Computed values

At the r2SCAN level, Ga8 Hf2 Ni1 [P4/mmm] shows a volume of 16 Å³/atom.
At the r²SCAN+U level, Ba2 Mo1 O6 Y1 [Immm] shows a density of 6.20 g/cm³ and an energy above competing phases of -34 meV/atom.
According to r²SCAN+rVV10, CuNi4O5 [C2/m] has a density of 6.94 g/cm³, an energy above competing phases of 22 meV/atom and a cohesive energy of 4.91 eV/atom.
According to r2SCAN, Li6CaPb2 [P-3m1] has a formation energy of -0.4 eV/atom.